DFT results

## BaFeS₂O₈ (space group No. 164), +1.5% strain applied along the [0001] axis
DFT (PBEsol) results
net moment: 0.33 μB per atom

## monoclinic NaNiO₂, +1.5% (001) biaxial strain
r2SCAN+rVV10 results
net moment: 0.25 μB per atom

## PtCoNi₄ (space group No. 47), keeping the MnCoNi₄ lattice
DFT (PBEsol) results
net moment: 0.74 μB per atom

## La2CuN3 (space group Immm), -1.2% biaxial strain in the (100) plane
r2SCAN meta-GGA results
net moment: 0.05 μB per atom

## Ni3In (space group Pm-3m), +4.5% shear strain between [001] and [110]
OFR2 results
net moment: 0.19 μB per atom

## Cu₂CrSiSe₄ (space group No. 31), +3.6% (100) biaxial strain
vdW-DF2 results
net moment: 0.50 μB per atom

## Pd₂Co₃In₃ (space group No. 189)
r2SCAN meta-GGA results
net moment: 0.65 μB per atom

## PdCrO₄ (space group No. 65), parallel spin configuration
r2SCAN meta-GGA results
net moment: 0.33 μB per atom

## YFe₂C₆ (space group No. 191), keeping the YFe₂O₆ lattice
WC results
net moment: 0.44 μB per atom

## MnCo₂ (space group No. 227)
TM results
net moment: 2.31 μB per atom

## Mg₂CoO₃ (space group No. 71)
r2SCAN meta-GGA results
remark: not the ground state; doubtful: a reported test of magnetic order or of stability may not show what is said of it
net moment: 0.00 μB per atom

## Ca₃Fe₂O₅Br₂ (space group No. 139)
DFT (PBEsol) results
net moment: 0.54 μB per atom